r2SCAN ΔSCF predicts that a substitutional vanadium impurity at the Si site next to a substitutional S impurity at the C site in 4H-SiC (P63mc) (4H polytype, charge +3, on the C site with 4 Si at 1.89 Å and the Si site with 4 C at 1.88 to 1.89 Å, atom: V with 4 C at 1.90 to 2.19 Å, 1 S at 2.47 Å and 3 Si at 2.58 to 2.59 Å, part of the defect) (remark: such values missed their lab check, which had only other elements) has a core-level V 2p binding-energy shift relative to vanadium (V, not a vacancy) on Si's site at charge +1 of 0.72 eV, an initial-state term of the V 2p core-level shift with respect to vanadium (V, not a vacancy) on an Si site at charge +1 of 0.85 eV and a final-state relaxation contribution to the V 2p CLS, referenced to V (vanadium, not a vacancy) on a Si site in charge state +1 of -0.13 eV.